DFT results

[PBEsol] La6As2S (space group C2/m): speed of sound (shear waves, polycrystal) = 1.866 km s⁻¹, θD from the mean sound velocity = 202.4 K
[SevenNet-l3i5+D3(BJ) (machine-learned potential)] trigonal TeP₂O₆F₂ (space group P3̄), 2D sheet, 1 layer thick: cleavage energy = 0.3 J/m2
[OFR2] Nb2CuC (space group P63/mmc), neutral Nb vacancy, 32-atom cell, from the pure elements (remark: doubtful: it includes the strain energy of another functional's geometry): formation enthalpy = 3.5 eV
[SevenNet-0 (machine-learned potential)] tetragonal Sr₂HfTiO₆ (space group I4/m) (remark: doubtful: the cell and its end members may not have kept one structure): SrTiO₃–SrHfO₃ mixing energy (I4/mcm endmembers as reference) = 8.221 meV atom⁻¹
[PBEsol] cubic NbWMn₄ (space group F4̄3m), neutral Nb antisite on the W site (NbW), 24-atom supercell, elemental reference states: formation enthalpy = -0.2 eV
[rev-vdW-DF2] triclinic Zr₂TaSe₅Te (space group P1), neutral Se monovacancy (VSe) (site 4 of 5), calculated in a cell of 36 atoms: electronic DOS in a window of about ±0.4 eV centered on the Fermi energy = 0.391 states/eV per atom
[B3PW91] TlSe-type InGaTe2 (space group I4/mcm), Ni substituting for Ga, 1 in 8: largest local magnetic moment (spin contribution) = 0.949 μ_B
[r2SCAN] tetragonal Sr₂Zn₃Al₄Si (space group P4̄m2), neutral Zn interstitial (Znᵢ), calculated in a cell of 30 atoms: electronic DOS in a window of about ±0.4 eV centered on the Fermi energy = 0.287 states/eV per atom
[HSE06] Mg2Cd2Se3Te (space group R3m), neutral Te-on-Cd antisite (next to 1 Se and 3 Te), 32-atom cell: calculated largest eigenvalue gap in the neighborhood of the Fermi level = 1.238 eV, calculated energy gap between occupied and unoccupied states = 1.238 eV
[r2SCAN+SOC] La6In2N (space group Fm-3m): ΔHf = -0.7 eV per atom
[rev-vdW-DF2] monoclinic Hf₂Nb₂C₃ (001) (space group C2/m), film 16.0 angstroms in thickness: electronic DOS in a window of about ±0.2 eV centered on the Fermi energy = 0.511 states/eV per atom
[PBEsol] orthorhombic Rb₇Au₅O₂ (space group Immm), substitutional F on the O site (FO), sublattice concentration 1/4: substitution energy = -0.9 eV
[r2SCAN] tetragonal Zr₂CrIr₂CuAl₂ (space group P4̄m2), neutral Cr antisite on the Cu site (CrCu), calculated in a cell of 32 atoms: electronic DOS in a window of about ±0.4 eV centered on the Fermi energy = 0.316 states/eV per atom, degree of spin polarisation around EF = 55.19 %, net spin magnetic moment per cell = 16.98 μ_B, largest local magnetic moment (spin contribution) = 3.485 μ_B
[BLYP] tetragonal Cu₃VS₄ (space group I4̄2m), substitutional Ti on the vanadium site (Ti(V)), sublattice concentration 1/4 (remark: doubtful: it includes the strain energy of another functional's geometry): substitution energy = -1.0 eV
[r2SCAN] La2YRhPd2Sn3, (010) film, about 13 Å thick ({10-10} on the underlying hexagonal axes): electron work function = 2.6 eV
[r2SCAN+rVV10] rhombohedral Na₂PbMnBr₆ (space group R3), neutral Br monovacancy (VBr) (site 2 of 2), 30-atom supercell, elemental reference states (remark: doubtful: it includes the strain energy of another functional's geometry): formation enthalpy = 3.5 eV